Crystal; Symmetry; System; Method; Remark; Specific surface energy [J m⁻²]
rhombohedral Ta2Mo5; R-3m; (10-11)-oriented surface, 11.4 Å film; EAM (force field); -; 2.77
Ca5PdAg4; P4/mmm; (110) surface, 5.1 Å film; r²SCAN; -; 0.62
orthorhombic ScNbPt2Sn2; Pmn21; (100)-oriented surface, 6.6 Å film; PBEsol; -; 1.85
tetragonal YFe2Ge2; I4/mmm; (100)-oriented surface, 5.9 Å film; HISS; doubtful: it includes the strain energy of another functional's geometry; 0.76
Zr2TiO6; P42/mnm; (100) surface, 4.8 Å film; r²SCAN+D3(BJ)-ATM; -; 1.24
Sr2Pt2Pd2P3; I-4m2; (100) surface, 8.3 Å film; HSE06; doubtful: it includes the strain energy of another functional's geometry; 1.18
Cs3H2F; I4/mmm; (100) surface, 8.7 Å film; PBEsol; -; 0.22
tetragonal chromium monosilicide; P4/nmm; (100)-oriented surface, 10.5 Å film; r²SCAN+SOC; doubtful; 2.15
rhombohedral Ru2Co2NiAl5; R-3m; (11-20)-oriented surface, 4.1 Å film; SevenNet-l3i5 (machine-learned potential); -; 1.89
orthorhombic Al5PAsSb3; Imm2; (100)-oriented surface, 8.4 Å film; vdW-DF2; doubtful: it includes the strain energy of another functional's geometry; 0.62
monoclinic RaCoN3; C2/m; (010)-oriented surface, 4.5 Å film; PBEsol; -; 0.40
rhombohedral MgScS2; R-3m; (11-20)-oriented surface, 10.8 Å film; r²SCAN+D3(BJ)-ATM; -; 1.27
tetragonal MoNi2Zn; P4/mmm; (110)-oriented surface, 5.6 Å film; LDA; doubtful: it includes the strain energy of another functional's geometry; 2.70
KICl2; C2/c; (001) surface, 17.3 Å film; PBEsol; -; 0.06
trigonal RhCo2Ni; P3m1; (11-20)-oriented surface, 5.1 Å film; HSE06; doubtful: it includes the strain energy of another functional's geometry; 1.91
orthorhombic IrRh2In3; Cmmm; (010)-oriented surface, 19.7 Å film; HSE06; doubtful: it includes the strain energy of another functional's geometry; 1.43